First-principles data

## α-cristobalite SiO2(101) with 4.9 single Si-OH groups per nm², reaction O-HfI3* + H2O → O-HfI2(OH)* + HI (co-reactant's ligand exchange; following O-H* + HfI4 → O-HfI3* + HI; the grafted Hf is bonded to one O and one OH of the surface), 1.63 nm² simulation cell
RPBE//r2SCAN+rVV10 results
remark: r2SCAN+rVV10 missed its lab check on barriers
activation energy from the adsorbed state: 0.98 eV
energy of the transition state above the separated reactants: 0.19 eV
backward barrier from an intermediate: 0.03 eV
ΔE‡_overall, largest rise from any state to a subsequent one, desorption step included: 1.10 eV

## silicon (100)-(2×1) with a single hydrogen on each dimer atom, etch step (*Si)2(*SiH)Si(OH) + HF(g) → (*Si)2SiF(OH) + *SiH2 (HF breaking the Si-Si dimer bond), in-plane supercell area: 1.18 nm2
HSE06-D3(BJ)//r2SCAN+rVV10 results
remark: r2SCAN+rVV10 missed its lab check on barriers
activation energy from the adsorbed state: 1.71 eV
ΔETS (relative to the separated reactants): 1.22 eV
activation energy of the reverse reaction: 2.61 eV

## amorphous Si3N4, surface groups: 4.3 NH2/nm² + 4.3 NH/nm², reaction HfI4 → HfI3* + I*, 1.16 nm² periodic slab model
HSE06-D3(BJ)//r2SCAN+rVV10 results
remark: r2SCAN+rVV10 missed its lab check on barriers; includes a surface proton's move; its edge-sharing tetrahedra may be unusually reactive; one patch of a glass that a learned potential made; the saddle may be that of another motion; the slab has a lower form
activation barrier from the adsorbed state: 1.94 eV